Computed values

Calculations on a free-standing (010) film of 6 cation layers cut from polar orthorhombic (Pca21) Hf0.5Zr0.5O2 (polar axis c, Hf and Zr in alternate planes, bare) with r2SCAN+rVV10 (remark: not checked against measurements; the k-mesh can miss a band edge) yield an electron affinity E_vac − EC (bulk EC, avg. of both faces) of 3.15 eV.